First-principles data

Crystal & Space group & System & Method & Remark & Result \\
\hline
In$_5$AlN$_4$As$_2$ & P3m1 & Pb substitutional on In (Pb$_{\mathrm{In}}$) (site 1 of 5), 1 of 15 replaced & DFT (LDA) & doubtful: it includes the strain energy of another functional's geometry & substitution energy 0.7 eV \\
Cd2SeTe & P4/nmm & - & DFT-PBEsol & - & cell volume per atom 25 Å³ per atom \\
Zr$_4$Cu$_4$AlGa$_3$ & P-43m & - & DFT-PBEsol & - & B$_0$ 123 GPa \\
Ca$_3$Pd$_2$ & P4/mbm & - & DFT-PBEsol & - & lowest optical phonon frequency at Γ (imaginary shown as negative) 68.98 cm^-1 \\
HgZn$_3$Se$_2$Te$_2$ & R3m & Fe substitutional on Zn (Fe$_{\mathrm{Zn}}$) (site 2 of 3), 1 of 12 replaced & DFT-r2SCAN & - & a-axis lattice constant 4.230 Å; c-axis length 42.05 Å; relative change in volume per atom -0.258 % \\
monoclinic Mo₂SSeTe₂ & Pm & neutral Cu at an interstitial site (Cuᵢ), 36-atom supercell, elemental reference states & DFT-HSE06 & doubtful: it includes the strain energy of another functional's geometry & energy of formation 1.2 eV \\
PdTl$_2$F$_5$ & P4/mmm & neutral F vacancy defect (Vac$_{\mathrm{F}}$) (1-fold site), supercell of 32 atoms & DFT-r2SCAN & - & density of electronic states g(E) within roughly 0.4 eV on either side of the Fermi level 0.165 states/eV per atom \\
NaMoF6 & Fm-3m & (001) surface, 8.3 Å film & optB88-vdW & doubtful: it includes the strain energy of another functional's geometry & γ$_{surf}$ 0.2 J m-2 \\